Calculations on a neutral Mo vacancy (site 1 of 4) in Nb3Mo13 (space group Pm-3m) (32-atom cell) with r2SCAN meta-GGA yield a mean outward shift of the defect site's first shell of neighbours of -0.024 Å and a largest shift of a host atom of 0.024 Å.